crystal & symmetry & case & method & mean in-plane tensile surface stress [N/m] \\
\hline
Zr$_{5}$AlSn$_{3}$(10$\bar{1}$0) & P6$_{3}$/mcm & outermost layer Sn, subsurface Zr & r2SCAN & 2.4 \\
SnMo$_{6}$Se$_{8}$ Chevrel phase(10$\bar{1}$1) & - & outermost layer a half layer of Sn, subsurface Se & r2SCAN & 0.4 \\
HfSb(100) & P2$_{1}$3 & outermost layer HfSb, subsurface HfSb & r2SCAN & 1.9 \\
Zr$_{2}$TiZn$_{3}$(101) & P4/mmm & outermost layer Zn, subsurface Zr & r2SCAN & 2.3 \\
SrAgVO$_{4}$(001) & P2$_{1}$/m & outermost layer O, subsurface Ag and V & r2SCAN & -0.1 \\
B20 NiSi(100) & - & outermost layer NiSi, subsurface NiSi & r2SCAN & 4.8 \\
Sc$_{4}$PtAg$_{2}$In(01$\bar{1}$2) & R$\bar{3}$m & outermost layer Ag, subsurface Sc & r2SCAN & 2.0 \\
L11 PtAg(01$\bar{1}$2) & R$\bar{3}$m & outermost layer PtAg, subsurface PtAg & r2SCAN & 3.1 \\